Simulation summary

amorphous indium zinc oxide with an atomic In:Zn ratio of 1:3, Zn atom (neighbours O at 2.03, 2.04, 2.18 and 2.44 Å; H at 1.63 Å; nearest metal Zn at 3.00 Å; 1.63 Å from the defect) at two interstitial H from a split H2 (charge 0; as one H on metal and a hydroxyl; the metals nearest to either H are Zn at 1.6 Å, Zn at 2.3 Å, Zn at 2.4 Å, Zn at 2.4 Å and Zn at 2.6 Å)
functional: LAK ΔSCF on r²SCAN geometries
remark: not checked against measurements; a learned potential made the glass
core-level Zn 2p binding-energy shift (relative to its element's mean in the defect-free film): 0.20 eV

amorphous oxide with a metal composition of In:Ga:Zn = 3:1:2, Zn atom (neighbours O at 1.95, 2.02, 2.03 and 2.04 Å; nearest metal Zn at 3.08 Å; 2.2 Å from the defect) at an O vacancy (charge +2; the missing O was bonded to 2 In and 1 Zn; nearest metals Zn at 2.2 Å, In at 2.6 Å, In at 2.6 Å, Zn at 2.9 Å and In at 3.1 Å)
functional: LAK ΔSCF on r²SCAN geometries
remark: not checked against measurements; a learned potential made the glass; without the cell's charged background, about 0.2 eV higher per unit of positive charge
core-level Zn 2p binding-energy shift (relative to its element's mean in the defect-free film): 0.62 eV